Computed values

With r²SCAN, we obtain for BaAlGeH in #156 a Raman shift Δν̃ of the most intense peak of 227 cm⁻¹, an area fraction of the most intense Raman line in per cent of 38, a scattering efficiency per unit path length and solid angle of the strongest Raman peak of 5600 ×10⁻⁹ per cm per sr, a sum of the scattering efficiencies of all Raman lines of 15000 ×10⁻⁹ per cm per sr and a Tr(ε_∞)/3 of 12.33.